low-density a-InGaZnO₄ model with ρ = 4.75 g·cm⁻³, Ga atom (neighbours O at 1.83, 1.85 and 1.85 Å; H at 1.71 Å; nearest metal In at 2.95 Å; 1.71 Å from the defect) at an O vacancy holding one H (charge +1; as H on metal; the missing O was bonded to 2 In, 1 Ga and 1 Zn; nearest metals Ga at 2.0 Å, In at 2.0 Å, In at 2.5 Å, Zn at 2.8 Å and Zn at 3.5 Å) by r²SCAN (remark: such values missed their lab check; a learned potential made the glass) -> ⁷¹Ga quadrupolar coupling constant C_Q 16.8 MHz, electric-field-gradient (EFG) asymmetry η 0.32
amorphous SiO₂ film surface with an areal OH density of 4.1/nm², tricarbonyl(trimethylenemethane)ruthenium adsorbed on a full inhibitor layer of butanoic acid (bound by nPrCOOH + OH* → C4H7O2* + H2O; 3.4 per nm²), less one molecule per cell,, 1.45 nm² of surface per supercell by transition-state theory on HSE06-D3(BJ)//r2SCAN+rVV10 (remark: not checked against measurements; one patch of a glass that a learned potential made; the slab has a lower form; with estimated vibrations) -> molecular desorption activation energy from the local Arrhenius slope at 250 °C 0.51 eV, log10 of the molecular desorption rate constant in s⁻¹ at 150 °C 11.5, log10 of the molecular desorption rate constant in s⁻¹ at 250 °C 12.7